First-principles data

Within r2SCAN meta-GGA, Sr2TiRuO6 [P4/mmm] (+3.6% biaxial strain in the (100) plane, other dimensions held) is found to have a mean distance to the nearest neighbour of 2.153 Å, a shortest distance from Sr to its first shell of neighbours of 2.806 Å and a longest distance from Sr to its first shell of neighbours of 2.898 Å.

Hf$_3$Si$_3$N$_8$ [R-3m, No. 166] (fixed Ge$_3$Si$_3$N$_8$ cell) was studied in DFT (PBE), where its mean distance to the nearest neighbour equals 1.794 Å and its mean distance from the Hf site to its 6 nearest neighbours equals 2.062 Å.

Within DFT (PBEsol), GaAl$_5$N$_3$As$_3$ [P3m1, No. 156] (fixed GaAl$_5$N$_3$P$_3$ cell) is found to have a mean distance to the nearest neighbour of 2.034 Å and a mean distance from the As site to its 4 nearest neighbours of 2.317 Å.

Within DFT (PBE), Ir$_2$CoNiSi$_4$ [Pm, No. 6] (+5.4% shear deformation between [001] and [010]) is found to have a mean distance to the nearest neighbour of 2.340 Å, a shortest distance from Si to its first shell of neighbours of 2.292 Å and a longest distance from Si to its first shell of neighbours of 2.841 Å.

Within DFT (PBE), Sr$_2$PbTiO$_6$ [Amm2, No. 38] is found to have a mean distance to the nearest neighbour of 2.076 Å and a lattice constant a of 8.086 Å.

Within r2SCAN meta-GGA, HfZr$_2$N$_3$ [Immm, No. 71] (under biaxial strain of +2% in the (100) plane, other dimensions fixed) is found to have a mean distance to the nearest neighbour of 2.291 Å, a shortest distance from N to its first shell of neighbours of 2.262 Å and a longest distance from N to its first shell of neighbours of 2.341 Å.

W2Mo2SeTe7 [Pm] (+2% biaxial strain in the (001) plane, other dimensions held) was studied in PBE+D3(BJ), where its mean distance to the nearest neighbour equals 2.704 Å, its shortest distance from W to its first shell of neighbours equals 2.529 Å and its longest distance from W to its first shell of neighbours equals 2.905 Å.

Within DFT (PBE), Li3AsO4 [Pnma] (on the lattice of Li3PO4) is found to have a mean distance to the nearest neighbour of 1.775 Å and a mean distance from the As site to its 4 nearest neighbours of 1.710 Å.

PtPdSi [F-43m, No. 216] (under uniaxial strain of +3% in the [001] direction, other dimensions fixed) was studied in DFT (PBE), where its mean distance to the nearest neighbour equals 2.510 Å, its shortest distance from Pd to its first shell of neighbours equals 2.510 Å and its longest distance from Pd to its first shell of neighbours equals 2.510 Å.

Within DFT (PBEsol), a 2D form of HfSe$_2$ (hafnium diselenide) (+2% in-plane biaxial strain) is found to have a mean distance to the nearest neighbour of 2.671 Å, a height between the outermost atoms of 3.074 Å, a shortest distance from Se to its first shell of neighbours of 2.671 Å and a longest distance from Se to its first shell of neighbours of 2.671 Å.

CrMo$_3$O$_{12}$ [Pm, No. 6] (under uniaxial strain of +1% in the [010] direction, other dimensions fixed) was studied in rVV10, where its mean distance to the nearest neighbour equals 1.750 Å, its shortest distance from O to its first shell of neighbours equals 1.579 Å and its longest distance from O to its first shell of neighbours equals 1.956 Å.

Within DFT (PBE), Nb3Mo5N8 [Cm] (+1.6% uniaxial strain along [100], other dimensions held) is found to have a mean distance to the nearest neighbour of 2.191 Å, a shortest distance from N to its first shell of neighbours of 2.175 Å and a longest distance from N to its first shell of neighbours of 2.249 Å.

Ti$_2$N$_2$O [Cmc2$_1$, No. 36] (fixed Ge$_2$N$_2$O cell) was studied in DFT (PBEsol), where its mean distance to the nearest neighbour equals 1.827 Å and its mean distance from the Ti site to its 4 nearest neighbours equals 1.861 Å.

WGeO$_4$ [Pnna, No. 52] (under biaxial strain of +1% in the (010) plane, other dimensions fixed) was studied in r2SCAN meta-GGA, where its mean distance to the nearest neighbour equals 1.864 Å, its shortest distance from W to its first shell of neighbours equals 1.803 Å and its longest distance from W to its first shell of neighbours equals 2.120 Å.

Within DFT (PBEsol), cubic strontium titanate (fixed BaTiO$_3$ cell) is found to have a mean distance to the nearest neighbour of 2.156 Å and a mean distance from the Sr site to its 12 nearest neighbours of 2.816 Å.

Within DFT (PBE), RuIrSi$_4$ [R-3m, No. 166] (fixed RuCoSi$_4$ cell) is found to have a mean distance to the nearest neighbour of 2.390 Å and a mean distance from the Ir site to its 8 nearest neighbours of 2.412 Å.